Simulation summary

formula; symmetry; case; theory; result
TaN; P-62m; -3% biaxial strain in the (0001) plane, other dimensions held; SevenNet-0 (machine-learned potential); "E_strain 43.02 meV per atom; mean in-plane stress σ∥ (positive = tensile) -21.34 GPa"
W2MoO9; Cmmm, #65; +1% biaxial strain in the (010) plane; DFT-PBE; "E_strain 4.146 meV per atom; mean in-plane stress σ∥ (positive = tensile) 4.435 GPa"
tungstic oxide; Pm-3m, #221; +1% uniaxial strain along [001]; DFT-PBE; "E_strain 2.462 meV per atom; longitudinal stress in uniaxial tension (+) or compression (−) 5.728 GPa"
NaFeMnO4; Imma, #74; +1.5% uniaxial strain along [001], other dimensions held; PET-OMat-S (machine-learned potential); "E_strain 1.301 meV per atom; longitudinal stress in uniaxial tension (+) or compression (−) 2.395 GPa"